1. ZnCd3S3Te (Pm, No. 6), +1% isotropic strain within the (010) plane: LDA energy difference ΔE with respect to the unstrained lattice 1.480 meV/atom, direction-averaged in-plane stress σip (positive for tension) 0.943 GPa